1. Au₂Pd₂SnSb (Pmm2): r²SCAN electronic density of states near the Fermi level (within about 0.4 eV) 0.435 states/eV per atom
2. HfNb3O8 (Immm): r²SCAN electronic density of states near the Fermi level (within about 0.4 eV) 0.429 states/eV per atom
3. SnCdO₂ (P4mm): GGA-PBE electronic density of states near the Fermi level (within about 0.4 eV) 0.296 states/eV per atom
4. Sn₃Si₄Ge₇ (R3m), R3m order with 29% unlike pairs: GGA-PBEsol electronic density of states near the Fermi level (within about 0.4 eV) 0.092 states/eV per atom
5. Ti₇IrSi₈ (Pm), +1% biaxial strain in the (001) plane: GGA-PBE electronic density of states near the Fermi level (within about 0.4 eV) 0.490 states/eV per atom
6. Sr₂FeO₃F (P4/nmm), +1% biaxial strain in the (001) plane: GGA-PBEsol (remark: doubtful) electronic density of states near the Fermi level (within about 0.4 eV) 0.241 states/eV per atom, spin polarization near EF -59.96 %
7. InAgO (Pma2): optB88-vdW electronic density of states near the Fermi level (within about 0.4 eV) 0.126 states/eV per atom
8. LaYRh₆Sn₄ (P6/mmm): r²SCAN (remark: doubtful) electronic density of states near the Fermi level (within about 0.4 eV) 0.337 states/eV per atom
9. RbNi₄In₆ (P6̄m2), on the lattice of RbAu4In6: GGA-PBEsol electronic density of states near the Fermi level (within about 0.4 eV) 0.704 states/eV per atom
10. TaSiCSn (P3m1): GGA-PBEsol electronic density of states near the Fermi level (within about 0.4 eV) 0.669 states/eV per atom
11. HfZrCN (Pm), -1% uniaxial strain along [010]: GGA-PBEsol electronic density of states near the Fermi level (within about 0.4 eV) 0.239 states/eV per atom, strain energy per atom 1.802 meV/atom, longitudinal stress in uniaxial tension (+) or compression (−) -4.573 GPa
12. ZrTiGe2 (Pmmn): rev-vdW-DF2 electronic density of states near the Fermi level (within about 0.4 eV) 0.462 states/eV per atom